At the transition-state theory on optB88-vdW//r2SCAN+rVV10 level, the reaction [C11H19O2]* + Ru(EtCp)2 → EtCp* + [C11H19O2]Ru(EtCp) (Ru(EtCp)2 = bis(ethylcyclopentadienyl)ruthenium) at a full inhibitor layer of 2,2,6,6-tetramethyl-3,5-heptanedione (enol) (bound by Hthd + OH* → C11H19O2* + H2O; 1.4 per nm²) on a-SiO2 slab with 4.1 surface OH per nm² (lateral cell area 1.45 nm², under 10 Pa of gas) (remark: not checked against measurements; a structure isn't fully relaxed; from a constrained structure, not a true saddle; one patch of a glass that a learned potential made; the reference layer relaxed to a lower form; the slab has a lower form; with estimated vibrations) shows a log10 of the rate constant of the reaction from the adsorbed state in s⁻¹ (250 °C) of -65.8. According to transition-state theory on optB88-vdW//r2SCAN+rVV10, the reaction Mo(CO)6 → MoC6O6(NH2)* (in which the surface's Si-N bond parts, with what it took from the surface in brackets) at a full inhibitor layer of butylamine (bound by BuNH2 → C4H11N*; 1.7 per nm²) on amorphous Si3N4 with 4.3 NH2 and 4.3 NH per nm² (1.16 nm² cell, gas at 10 Pa) (remark: not checked against measurements; its edge-sharing tetrahedra may be unusually reactive; one patch of a glass that a learned potential made; the slab has a lower form; with estimated vibrations) has a log10 of the rate constant of the reaction from the adsorbed state in s⁻¹ (250 °C) of -1.6.